With r2SCAN meta-GGA, we obtain for the (11-20) ordered Ga0.25Al0.75P0.75As0.25 surface (P3m1) (9.7 Å film) a surface energy of 0.85 J/m2. Calculations on the (110) SrGaTaO5 surface (C2/c) (10.4 Å film) with r2SCAN meta-GGA yield a surface energy of 0.96 J/m2. Calculations on the (10-10) surface of CoPt (P-3m1) (9.2 Å film) with HSE06 hybrid DFT (remark: doubtful: it includes the strain energy of another functional's geometry) yield a surface energy of 1.68 J/m2. Calculations on the (110) surface of In2PAs (P4/mmm) (13.9 Å film) with WC (remark: doubtful: it includes the strain energy of another functional's geometry) yield a surface energy of 0.46 J/m2. Calculations on the (001) Ti2AlO5 surface (Cmcm) (9.7 Å film) with DFT-LDA (remark: doubtful: it includes the strain energy of another functional's geometry) yield a surface energy of 1.80 J/m2. Calculations on the (001) surface of Sr2Pb (Pnma) (10.1 Å film) with r2SCAN+SOC (remark: doubtful: it includes the strain energy of another functional's geometry) yield a surface energy of 0.52 J/m2. With HSE06 hybrid DFT, we obtain for the (100) surface of CsCu2Cl2I (P21/m) (21.2 Å film) a surface energy of 0.11 J/m2. Calculations on the (001) TiTa surface (P4/nmm) (19.3 Å film) with MACE-MPA-0 (machine-learned potential) yield a surface energy of 1.53 J/m2.